Calculated properties

| Crystal | Space group | Case | Theory | Remark | Result | expt. |
|---|---|---|---|---|---|---|
| substitutional nitrogen impurity (N_O) in amorphous InGaZnO4 | - | host O site with Zn/Ga/In/In neighbours originally at 1.97/2.01/2.11/2.54 Å | DFT-r2SCAN | a learned potential made the glass; not checked against measurements, and a related check on crystals missed; one site in one model | trap level E_t − E_v (1-/1+) 0.69 eV | - |
| monoclinic Ga2O3 | - | N-on-O substitution (NO), O site, CN = 4 (Ga), d_avg = 2.01 Å, M = 1 μB (q = 0), 0 μB (q = -1), metastable at q = 0 | HISS | this method missed its lab check | trap level E_t − E_v (1-/0) 2.42 eV; trap depth E_c − E_t (1-/0) 2.97 eV | Ga2O3 (β, C2/m): defect level above the valence band 0.165 eV (film, for N, acceptor) |
| InP | - | Bi-on-In substitution (BiIn) | DD-RSH-CAM | spin-orbit coupling matters here, and is left out | trap level E_t − E_v (1+/2+) 0.40 eV; trap depth E_c − E_t (1+/2+) 1.05 eV; trap level E_t − E_v (0/1+) 0.87 eV; trap depth E_c − E_t (0/1+) 0.58 eV | - |
| V_Se–F_Se vacancy–substitution complex, coplanar, in isolated monolayer 2H-WSe2 | - | - | r2SCAN+rVV10 | such values missed their lab check | trap level E_t − E_v (2-/1-) 2.24 eV; trap depth E_c − E_t (2-/1-) -0.54 eV; vacuum-referenced (-1/-2) charge transition level -3.10 eV | - |
| an adatom of Ru on free-standing monolayer 2H-WS2 | - | - | rev-vdW-DF2 | such values missed their lab check | trap level E_t − E_v (0/1+) 0.27 eV; trap depth E_c − E_t (0/1+) 1.59 eV; vacuum-referenced (+1/0) charge transition level -5.66 eV; trap level E_t − E_v (1-/0) 1.48 eV; trap depth E_c − E_t (1-/0) 0.39 eV; vacuum-referenced (0/-1) charge transition level -4.45 eV | - |
| Cu interstitial in carbon-doped oxide (SiCOH) with CH3:Si = 2:3 | - | mean over the most stable site of each cell | HSE06 on r2SCAN geometries | not checked against measurements; the glass is a bond-switching model | trap level E_t − E_v (1+/2+) 0.60 eV; trap level E_t − E_v (1-/1+) 4.85 eV | - |
| alpha-quartz SiO2 | P3_221, No. 154 | Si self-interstitial (Si(i)), total spin moment of 0 μB in the +2 charge state and 1 μB in the +1 charge state, with a metastable structure in the +1 charge state | DD-r2SCAN | - | trap level E_t − E_v (1+/2+) 6.46 eV; trap depth E_c − E_t (1+/2+) 4.12 eV | - |
| alpha-Si3N4 | P31c | interstitial As | r2SCAN with HSE06 band edges | a lower state may be missing; the host's gap may be too narrow | trap level E_t − E_v (1+/2+) 2.14 eV; trap depth E_c − E_t (1+/2+) 3.99 eV; trap level E_t − E_v (0/1+) 2.75 eV; trap depth E_c − E_t (0/1+) 3.38 eV; trap level E_t − E_v (1-/0) 3.54 eV; trap depth E_c − E_t (1-/0) 2.59 eV | - |
| C on Sn's site in free-standing monolayer 1T-SnS2 | - | - | DFT-HSE06 | such values missed their lab check | trap level E_t − E_v (0/2+) 0.86 eV; trap depth E_c − E_t (0/2+) 1.66 eV; vacuum-referenced (+2/0) charge transition level -6.58 eV | - |
| alpha-Al2O3 | - | interstitial N (N(i)) | DD-RSH-CAM | a lower state may be missing; the guest may have taken a host atom's site; the host's gap may be too wide; this method missed its lab check | trap level E_t − E_v (3-/1-) 6.35 eV; trap depth E_c − E_t (3-/1-) 3.63 eV | - |
| C_S in free-standing puckered monolayer SnS | - | - | rev-vdW-DF2 | an unsure charge correction; such values missed their lab check | trap level E_t − E_v (2-/1-) 1.17 eV; trap depth E_c − E_t (2-/1-) 0.34 eV; vacuum-referenced (-1/-2) charge transition level -3.63 eV | - |
| HfZrO4 | Pc | Si on Hf's site next to interstitial H, an ordered alloy, in its lowest form at each charge | DD-r2SCAN | not checked against measurements | trap level E_t − E_v (1-/1+) 3.99 eV; dε(+1/-1)/dP, referenced to the VBM 28 meV/GPa; d(E_C − E_T)/dp, +1/-1 level -15 meV/GPa | - |
| trigonal NbLiO3 | - | C-on-Nb substitution (CNb) | DD-RSH-CAM | this method missed its lab check | trap level E_t − E_v (2+/3+) 2.40 eV; trap depth E_c − E_t (2+/3+) 3.89 eV; trap level E_t − E_v (1-/2+) 2.41 eV; trap depth E_c − E_t (1-/2+) 3.89 eV | - |
| ScAl7N8 | Cm | interstitial Cl, an ordered alloy | DFT-HSE06 | a lower state may be missing; not converged with the cell's size; a charge may not be stable; the host's gap may be too narrow; this method missed its lab check | trap level E_t − E_v (0/1+) 2.30 eV; trap depth E_c − E_t (0/1+) 3.08 eV | - |
| extra magnesium atom in porous organosilicate glass (SiCOH) with a 2:3 methyl-to-Si ratio | - | mean over the most stable site of each cell | r2SCAN+rVV10 on r2SCAN geometries | not checked against measurements; the glass is a bond-switching model | trap level E_t − E_v (0/2+) 3.29 eV | - |
| Cu_Zr defect in a free-standing 1T-ZrS2 monolayer | - | - | rev-vdW-DF2 | such values missed their lab check | trap level E_t − E_v (1-/0) 0.37 eV; trap depth E_c − E_t (1-/0) 0.77 eV; vacuum-referenced (0/-1) charge transition level -6.22 eV; trap level E_t − E_v (2-/1-) 1.13 eV; trap depth E_c − E_t (2-/1-) 0.00 eV; vacuum-referenced (-1/-2) charge transition level -5.46 eV | - |